Q: What does RPBE//rev-vdW-DF2 give for SiH4(ads) → SiH3(ads) + H(ads) on Mo(321) at an I precoverage of 6.3 nm⁻² (1.11 nm² cell) (remark: the clean surface's value is doubtful)?
A: The transition-state energy relative to that on the clean surface, both referenced to the gas phase is 1.39 eV.

Task: estimate the RPBE//rev-vdW-DF2 result for N2O* → N2* + O* on Ru(0001) with 1.9 chd per nm² (1.59 nm² cell, chd: 1,3-cyclohexadiene) (remark: the clean surface's value is doubtful; the clean surface's cell may differ in width).
Answer: transition-state energy relative to that on the clean surface, both referenced to the gas phase -0.06 eV

Q: What does rev-vdW-DF2 give for the CH3CH2I* → CH2CH2I* + H* step on iridium(111) carrying 2.5 preadsorbed N,N'-dimethylacetamidinate (Me-amd) ligands per nm² (1.61 nm² cell, Me-amd: N,N'-dimethylacetamidinate) (remark: this method missed its lab check on clean surfaces' barriers; the clean surface's cell may differ in width)?
A: The transition-state energy relative to that on the clean surface, both referenced to the gas phase is 1.02 eV.